Calculated properties

Formula; Case; Theory; Remark; Result
Si3≡Si• dangling bond near the HfSiO₄/Si(001) interface; 0.5 Å into the Si from interface 2, the lower (001) face of Si against HfSiO4, total charge 0, reaction: Si-H + HF → Si-F + H2; RPBE; "one path at one site in one model; not checked against measurements"; "energy of the initial state relative to the neutral passivated site alone and HF in the gas 0.15 eV; energy of the transition state relative to the neutral passivated site alone and HF in the gas 1.45 eV; energy of the final state relative to the neutral passivated site alone and HF in the gas -0.30 eV; reaction energy from separated reactants to separated products -0.78 eV"
silicon dangling bond back-bonded to three carbon atoms near the interface of SiO₂ with the (112̄0) face of 4H-SiC; 0.8 Å into the 4H-SiC from interface 1, total charge 0, reaction: Si-H + HF → Si-F + H2; HSE06 hybrid DFT; "one path at one site in one model; an end point may not be fully relaxed; not checked against measurements"; "energy of the initial state relative to the neutral passivated site alone and HF in the gas -0.06 eV; energy of the transition state relative to the neutral passivated site alone and HF in the gas 2.00 eV; energy of the final state relative to the neutral passivated site alone and HF in the gas 0.55 eV; reaction energy from separated reactants to separated products -0.99 eV"
Si dangling bond backed by two Si and one Ge near the interface of the HfO₂/SiO₂ stack on Si₀.₇₅Ge₀.₂₅(001) strained to Si; 0.4 Å into the Si0.75Ge0.25 from interface 1, the upper (001) face of Si0.75Ge0.25 against SiO2, total charge 0, reaction: Si-H + HF → Si-F + H2; HISS; "one path at one site in one model; the molecule starts bonded to another atom; not checked against measurements"; energy of the initial state relative to the neutral passivated site alone and HF in the gas -0.90 eV
OSi2≡Si• centre near the SiO₂ interface on Si(001) (model 3); 0.7 Å into the Si from interface 2, total charge 0, reaction: Si-H + HF → Si-F + H2; HSE06 hybrid DFT; "one path at one site in one model; an end point may not be fully relaxed; not checked against measurements"; "energy of the initial state relative to the neutral passivated site alone and HF in the gas 0.24 eV; energy of the transition state relative to the neutral passivated site alone and HF in the gas 1.57 eV; reaction energy from separated reactants to separated products -0.89 eV"